Simulation summary

compound & space group & system & theory & result & experiment \\
\hline
NbVO4 & Cmmm & - & HSE & magnetic moment 0.33 μB/atom & - \\
InAl$_{2}$As$_{3}$ & Imm2 & (010) slab, 18.7 Å slab & HSEsol & calculated band gap 1.46 eV & - \\
barium & Fm$\bar{3}$m & (111) slab, 10.7 Å slab & LDA & work function 2.59 eV & Ba (Im-3m): work function = 2.5 eV (value at 0 K) \\
β-lead fluoride & - & (111) slab, 13.6 Å slab & optB88-vdW & electron affinity 2.58 eV & - \\